Simulation summary

tetragonal Al1 In2 P1 Sb2 (space group I-4m2), (100) facet, 6.6-Å-thick slab | PBEsol | surface formation energy 0.59 J m⁻²
rhombohedral Cu1 Ni1 Sn6 (space group R-3), (11-20) facet, 9.3-Å-thick slab | MGGAC (remark: doubtful) | mean density of states in a window of roughly ±0.2 eV centred on EF 0.298 states/eV per atom
orthorhombic Cu2 In1 Sn1 (space group Pmmn), (001) facet, 7.1-Å-thick slab | HSE06 (remark: doubtful) | mean density of states in a window of roughly ±0.2 eV centred on EF 0.293 states/eV per atom
Rh2 Ti1, (010) film, ca. 8 Å thick, outermost rhodium exchanged for cobalt | PBEsol | work function 4.14 eV
rhombohedral S1 Se7 Zr4 (space group R3m) | LDA (remark: doubtful: it includes the strain energy of another functional's geometry) | mixing enthalpy with respect to Fd-3m ZrS2 and Fd-3m ZrSe2 -0.151 meV/atom
Ca2LaAgF8 (space group I4/mmm), Sr substituting for Ca, 1 in 4 | PBEsol | calculated largest Eg near the Fermi energy 3.412 eV | calculated HOMO-LUMO gap 3.412 eV
tetragonal Al4 In1 P1 Sb4 (space group I-4), (100) facet, 14.4-Å-thick slab | HSEsol | calculated electronic band gap 0.89 eV
Ca3Pt4Ga2 (space group C2/m), (110) surface, 7.8 Å film | PBEsol | work function 3.43 eV
BaLu2O4 (space group Fd-3m) | SevenNet-0 (machine-learned potential) | K0 111 GPa
tetragonal Al1 Ir4 (space group I4/m), (110) facet, 8.5-Å-thick slab | PBEsol | surface formation energy 3.28 J m⁻²
MgLa2SiO6 (space group I4/m), (100) surface, 5.4 Å film | HSE06 | calculated minimum direct band gap 5.260 eV
orthorhombic In1 O2 Sc3 (space group Pmmn), neutral In antisite on the Sc site (12-fold site), 24-atom simulation cell | PBEsol | mean density of states in a window of roughly ±0.4 eV centred on EF 0.344 states/eV per atom
trigonal As2 Cu1 Hf6 (space group P31m), neutral Hf vacancy (11-fold site), 27-atom simulation cell | HLE17 | mean density of states in a window of roughly ±0.4 eV centred on EF 0.904 states/eV per atom
rhombohedral O3 Sb1 Y1 (space group R3m) | HSE12s | calculated electronic band gap 4.82 eV
Hf2ZrTiSe8 (space group P2), sheet, 2 layers | r²SCAN+D3(BJ) | VBM depth below vacuum 5.76 eV
rhombohedral Au1 Co1 S2 (space group R-3m), (10-10) facet, 4.8-Å-thick slab | PBEsol | work function 5.57 eV
CsRbI2Cl12 (space group R-3m) | LDA (remark: doubtful) | electron effective mass m* 0.39 m₀
rhombohedral La3 O6 Sc1 (space group R-3) | HSE06 | calculated largest Eg near the Fermi energy 5.639 eV | calculated HOMO-LUMO gap 5.639 eV
tetragonal Co1 Fe4 Ni15 (space group P4/mmm) | MS-B86bl | mean density of states in a window of roughly ±0.4 eV centred on EF 0.768 states/eV per atom | spin polarization P close to the Fermi level -62.75 % | maximum site-projected spin moment 3.065 μB
rhombohedral N2 Y1 Zr1 (space group R-3m) | PET-OMAD-S (machine-learned potential) | Voigt–Reuss–Hill shear modulus 142.2 GPa | VRH-averaged elastic modulus E 341.9 GPa | stiffness matrix element C11 372.9 GPa | stiffness matrix element C12 89.94 GPa | stiffness matrix element C13 111.2 GPa | stiffness matrix element C33 350.4 GPa
NbV4Pt5 (space group P4/mmm), (110) surface, 7.6 Å film | HISS (remark: doubtful: it includes the strain energy of another functional's geometry) | surface formation energy 2.98 J m⁻²
trigonal Cu2 Sc3 Zn1 (space group P-3m1), neutral Zn vacancy, 36-atom simulation cell | r2SCAN | mean density of states in a window of roughly ±0.4 eV centred on EF 0.743 states/eV per atom
orthorhombic Ge6 Ta1 Zr2 (space group C222) | r2SCAN | mean Ta–neighbor distance (10 nearest neighbors) 2.849 Å
tetragonal Cu1 Mg4 Pt1 (space group I422), (100) facet, 12.8-Å-thick slab | HSE06 (remark: doubtful) | mean density of states in a window of roughly ±0.2 eV centred on EF 0.273 states/eV per atom
Ba5 In2 Zn1, (010) film, around 7 Å in thickness, indices relative to the ordered structure's axes, outermost Ba exchanged for Sr | r2SCAN | work function 2.50 eV
TiMoSn (space group I4/mmm) | SevenNet-0 (machine-learned potential) | E_f -0.25 eV atom⁻¹
tetragonal Co1 Ni2 W1 (space group I4/mmm), (100) facet, 3.5-Å-thick slab | HSE03 | calculated electronic band gap 0.00 eV
orthorhombic Al1 As5 B1 Ga3 (space group Imm2), (100) facet, 7.7-Å-thick slab | PBEsol | CBM depth below vacuum 4.55 eV
Ba5Bi2P (space group P-1), C substituting for P, 1 in 4 | r2SCAN | cell length a 8.025 Å | b-axis lattice constant 9.197 Å | unit cell dimension c 10.44 Å | average nearest-neighbor distance at the 6-coordinate dopant site 2.933 Å | relative change in volume per atom -1.452 %
Cs2PbTe2 (space group C2/c), P substituting for Te, 1 in 12 | HISS | calculated largest Eg near the Fermi energy 1.334 eV | calculated HOMO-LUMO gap 0.779 eV | total magnetic moment per cell 1 μB | maximum site-projected spin moment 0.241 μB
trigonal Cs1 F6 Na1 Pb1 (space group P312), neutral F vacancy, 27-atom simulation cell | r2SCAN | calculated HOMO-LUMO gap 0.863 eV
tetragonal Ba2 Ge1 In4 Sn3 (space group P-4m2), neutral In antisite on the Sn site (5-fold site), 30-atom simulation cell | PBEsol | mean density of states in a window of roughly ±0.4 eV centred on EF 0.359 states/eV per atom